## a-InGaZnO4 at a low density of 4.75 g/cm³, Ga atom (with a share of the trapped electrons; neighbours O at 1.94, 1.97 and 1.98 Å; nearest metal Zn at 2.55 Å; 1.5 Å from the defect) at an O vacancy (charge 0; the missing O was bonded to 1 Ga and 2 Zn; nearest metals Ga at 1.5 Å, Zn at 1.7 Å, Zn at 2.8 Å, In at 3.1 Å and Ga at 3.6 Å)
LAK on r2SCAN geometries results
remark: such values missed their lab check; a learned potential made the glass
quadrupole coupling C_Q of ⁷¹Ga: -26.2 MHz
field-gradient asymmetry η: 0.58

## chlorinated monoclinic HfO2(-111), with 9.2 Cl per nm², reaction HfI3* + Cl* + HI(g) → HfI4* + HCl(g) at a top Hf atom (originally bonded to 4 O and 3 Cl), 1.31 nm² cell
r2SCAN+rVV10 results
remark: not checked against measurements; includes the strain of a crowded layer; may include a rearrangement of the surface
reaction energy of the ligand's uptake: 0.13 eV

## clean Ru(10-10), reaction SiMe3(NMe2) → C5H14NSi* + H* (by C-H scission; SiMe3(NMe2) = (dimethylamino)trimethylsilane), lateral cell area 0.92 nm², under 10 Pa of gas
transition-state theory on optB88-vdW//r2SCAN+rVV10 results
remark: r2SCAN+rVV10 missed its lab check on sticking probabilities; assumes that the H is carried off; its electronic state is in doubt; r2SCAN+rVV10's magnetism here may be an artefact
log10 of the net rate per site in s⁻¹, ignoring competing reactions (150 °C): 4.4
log10 of the net rate per site in s⁻¹, ignoring competing reactions (250 °C): 4.3
log10 of the net rate per site in s⁻¹, ignoring competing reactions (350 °C): 4.3
log10 of the net rate per site in s⁻¹, ignoring competing reactions (450 °C): 4.3

## thermal ALD of Al3Ta on Al-terminated Al3Ta(110) from TaI5, then Al(N(CH3)2)3, then H2, doses: 10 Pa for 2 s then 100 Pa for 10 s then 100 Pa for 10 s, with 5 s purges
a mean-field microkinetic model on rev-vdW-DF2 (worse than guessing on published processes) results
remark: this model missed its lab check; growth from the precursor alone may be false; some by-products' volatility is assumed; saturation is unsure, as dense layers rebuild the surface; by-products leave only because the model's crowding weakens their binding; growth, with solid TaN favoured; the amount may depend on the film's assumed reach; the co-reactant alone keeps depositing its own metal
net Al growth per cycle (300 °C): 1.9 atoms/nm²
net Ta growth per cycle (300 °C): 0.63 atoms/nm²